Ca₂ZnO₃ in P-3m1, #164 | rigid-ion Morse (force field) | shear modulus (VRH average) 54.50 GPa | Hill-averaged Young's modulus 143.7 GPa | stiffness matrix element C11 178.7 GPa | stiffness matrix element C12 112.0 GPa | stiffness matrix element C13 92.94 GPa | stiffness matrix element C33 232.8 GPa
SrCuAs in I4₁md, #109 | PET-OMat-S (machine-learned potential) | shear modulus (VRH average) 34.85 GPa | Hill-averaged Young's modulus 86.24 GPa | stiffness matrix element C11 102.7 GPa | stiffness matrix element C12 23.47 GPa | stiffness matrix element C13 28.08 GPa | stiffness matrix element C33 132.1 GPa
C10H6N2O2 in P-1 | r2SCAN+D3(BJ) | shear modulus (VRH average) 5.48 GPa | Hill-averaged Young's modulus 14.33 GPa | Hill-averaged Poisson ratio 0.307
B₂NP in Pmn2₁, #31 | SOGGA11 | shear modulus (VRH average) 204.5 GPa | Hill-averaged Young's modulus 476.3 GPa | Hill-averaged Poisson ratio 0.165 | Vickers hardness H_V from an empirical formula 30.88 GPa | longitudinal wave speed c_L in a polycrystal 12.49 km s⁻¹ | polycrystalline shear wave velocity 7.914 km s⁻¹
CdTl₄P₄Se in R3m, #160 | PET-MAD-S 1.6 (machine-learned potential) | shear modulus (VRH average) 20.93 GPa | Hill-averaged Young's modulus 55.44 GPa | stiffness matrix element C11 88.59 GPa | stiffness matrix element C12 37.89 GPa | stiffness matrix element C13 31.70 GPa | stiffness matrix element C33 94.41 GPa
CdHg₅SSe₅ in P3m1, #156 | Stillinger-Weber (force field) | shear modulus (VRH average) 21.52 GPa | Hill-averaged Young's modulus 56.92 GPa | stiffness matrix element C11 83.69 GPa | stiffness matrix element C12 39.65 GPa | stiffness matrix element C13 36.54 GPa | stiffness matrix element C33 88.64 GPa
Na₂NbVS₄ in P-6m2, #187 | r2SCAN | shear modulus (VRH average) 55.21 GPa | Hill-averaged Young's modulus 135.3 GPa | stiffness matrix element C11 170.9 GPa | stiffness matrix element C12 51.49 GPa | stiffness matrix element C13 35.68 GPa
Co₂Ag₃Cu₂ in C2/m, #12 | MACE-MPA-0 (machine-learned potential) | shear modulus (VRH average) 31.72 GPa | Hill-averaged Young's modulus 86.62 GPa | Hill-averaged Poisson ratio 0.365 | longitudinal wave speed c_L in a polycrystal 4.001 km s⁻¹ | polycrystalline shear wave velocity 1.844 km s⁻¹ | Θ_D (elastic) 253.9 K
Sc₄Co₃ in R-3m, #166, on the lattice of Sc4Ir3 | SevenNet-0 (machine-learned potential) | shear modulus (VRH average) 23.01 GPa | Hill-averaged Young's modulus 60.42 GPa | stiffness matrix element C11 94.66 GPa | stiffness matrix element C12 46.43 GPa | stiffness matrix element C13 41.63 GPa | stiffness matrix element C33 56.37 GPa
Cs₂Rb₂TeSe in P2₁/m, #11 | MACE-MPA-0+D3(BJ) (machine-learned potential) | shear modulus (VRH average) 6.74 GPa | Hill-averaged Young's modulus 17.81 GPa | max. Γ phonon freq. (computed cell) 99.40 1/cm | configurational energy (Imma ordering taken as zero) 0.625 meV per atom | Hill-averaged Poisson ratio 0.322 | longitudinal wave speed c_L in a polycrystal 2.663 km s⁻¹
Li₃Mg in Fm-3m, #225, on the lattice of Li3Tl | PET-OMat-S (machine-learned potential) | shear modulus (VRH average) 7.19 GPa | Hill-averaged Young's modulus 19.55 GPa | stiffness matrix element C11 26.73 GPa | stiffness matrix element C12 21.49 GPa | stiffness matrix element C44 13.72 GPa | Hill-averaged Poisson ratio 0.360
SrCaCuP₂ in Cmc2₁, #36 | PET-MAD-S 1.6 (machine-learned potential) | shear modulus (VRH average) 26.53 GPa | Hill-averaged Young's modulus 68.71 GPa | Hill-averaged Poisson ratio 0.295 | longitudinal wave speed c_L in a polycrystal 4.945 km s⁻¹ | polycrystalline shear wave velocity 2.667 km s⁻¹ | Θ_D (elastic) 313.7 K
Pd5Au in P4/mmm | EAM (force field) | shear modulus (VRH average) 43.93 GPa | Hill-averaged Young's modulus 122.2 GPa | stiffness matrix element C11 258.8 GPa | stiffness matrix element C12 131.5 GPa | stiffness matrix element C13 170.6 GPa | stiffness matrix element C33 220.1 GPa
Sn₄HgSe₅ in I4/m, #87 | PET-OMat-S (machine-learned potential) | shear modulus (VRH average) 15.20 GPa | Hill-averaged Young's modulus 40.97 GPa | Hill-averaged Poisson ratio 0.347 | longitudinal wave speed c_L in a polycrystal 3.157 km s⁻¹ | polycrystalline shear wave velocity 1.527 km s⁻¹ | Θ_D (elastic) 169.8 K
FeNi₉Pd₂ in P4/mmm, #123 | EAM (force field) | shear modulus (VRH average) 64.71 GPa | Hill-averaged Young's modulus 170.8 GPa | stiffness matrix element C11 208.3 GPa | stiffness matrix element C12 133.4 GPa | stiffness matrix element C13 135.9 GPa | stiffness matrix element C33 196.7 GPa
Cu₂AlIn₅P₄S₄ in I-42m, #121 | MACE-MPA-0 (machine-learned potential) | shear modulus (VRH average) 27.75 GPa | Hill-averaged Young's modulus 73.28 GPa | stiffness matrix element C11 95.50 GPa | stiffness matrix element C12 59.56 GPa | stiffness matrix element C13 56.09 GPa | stiffness matrix element C33 80.98 GPa
ordered Cd₀.₇₅Hg₀.₂₅Se in Pmm2, #25 | PBEsol | shear modulus (VRH average) 14.81 GPa | Hill-averaged Young's modulus 40.57 GPa | Hill-averaged Poisson ratio 0.370 | longitudinal wave speed c_L in a polycrystal 3.394 km s⁻¹ | polycrystalline shear wave velocity 1.541 km s⁻¹ | Θ_D (elastic) 169.5 K
C₆H₁₁NSe₅ in P1, #1 | rVV10 | shear modulus (VRH average) 7.07 GPa | Hill-averaged Young's modulus 18.39 GPa | Hill-averaged Poisson ratio 0.300
ordered Mg₀.₄Zn₀.₆O in Imm2, #44 | MACE-MPA-0 (machine-learned potential) | shear modulus (VRH average) 43.33 GPa | Hill-averaged Young's modulus 116.3 GPa | Hill-averaged Poisson ratio 0.342 | longitudinal wave speed c_L in a polycrystal 6.418 km s⁻¹ | polycrystalline shear wave velocity 3.143 km s⁻¹ | Θ_D (elastic) 455.4 K
Ti2PtS6 in P-3m1, on the lattice of Hf2PtS6 | r2SCAN+D3(BJ) (remark: doubtful: a control may not isolate what it is meant to, or may not be quite as described) | shear modulus (VRH average) 23.80 GPa | Hill-averaged Young's modulus 54.74 GPa | stiffness matrix element C11 129.7 GPa | stiffness matrix element C12 22.06 GPa | stiffness matrix element C13 3.28 GPa | stiffness matrix element C33 17.29 GPa
NiW₈ in I4/mmm, #139 | MACE-MPA-0 (machine-learned potential) | shear modulus (VRH average) 95.64 GPa | Hill-averaged Young's modulus 260.1 GPa | stiffness matrix element C11 384.2 GPa | stiffness matrix element C12 274.7 GPa | stiffness matrix element C13 251.2 GPa | stiffness matrix element C33 462.9 GPa
Ti₆CuTe₂ in P-62m, #189 | PET-MAD-S 1.6 (machine-learned potential) | shear modulus (VRH average) 60.96 GPa | Hill-averaged Young's modulus 156.8 GPa | stiffness matrix element C11 201.9 GPa | stiffness matrix element C12 86.91 GPa | stiffness matrix element C13 84.27 GPa | stiffness matrix element C33 187.8 GPa
SrCu₂BiF₈ in P-1, #2 | SevenNet-l3i5 (machine-learned potential) | shear modulus (VRH average) 20.78 GPa | Hill-averaged Young's modulus 54.29 GPa | Hill-averaged Poisson ratio 0.306 | longitudinal wave speed c_L in a polycrystal 3.736 km s⁻¹ | polycrystalline shear wave velocity 1.973 km s⁻¹ | Θ_D (elastic) 266.7 K
La2Pd6In in P-3m1 | SevenNet-0 (machine-learned potential) | shear modulus (VRH average) 18.18 GPa | Hill-averaged Young's modulus 51.19 GPa | stiffness matrix element C11 124.3 GPa | stiffness matrix element C12 84.16 GPa | stiffness matrix element C13 77.54 GPa | stiffness matrix element C33 107.3 GPa